Computed values

Task: estimate the harmonic transition-state theory on optB88-vdW//rev-vdW-DF2 result for CHNH* → HCN* + H*, Al/Cu-terminated η2-CuAl(001), axes b < c < a (remark: the same calculation in rev-vdW-DF2 missed its lab check on barriers).
Answer: log10 of the forward rate constant in s⁻¹ at 200 °C -2.8, log10 of the forward rate constant in s⁻¹ at 300 °C 0.0, log10 of the forward rate constant in s⁻¹ at 400 °C 2.0 and log10(k_rev/s⁻¹) at 300 °C, per site at unit coverages 3.2

Q: What does PBEsol on HSE06 geometries give for Cd on Ga's site next to S on N's site in wurtzite GaN (P63mc) (charge +1, spin 1/2, about C1 symmetry, nucleus: Ga with 4 N at 1.92 to 1.96 Å, 5.21 Å from the atom with the most spin)?
A: The CQ(⁶⁹Ga) is -7.34 MHz and the ∫(ρ↑ − ρ↓) dV over the atom's Voronoi cell is 0.003 electrons.